Calculated properties

(OH + H)/Si(100)-(2×1) (one pair per dimer, all OH on one side of the row, then OH → F at 1.7 nm⁻²), recoil ejection of F from the surface, F knocked outward at 0° to the surface normal, starting 0.66 Å below the highest atom, 1 F-Si bond to the substrate, 1.18 nm² supercell at 0 K / r2SCAN+rVV10 on r2SCAN geometries (remark: the same calculation in r2SCAN missed its lab check on differences between elements' cohesive energies) / unrelaxed removal energy of neutral F (all atoms fixed): 5.83 eV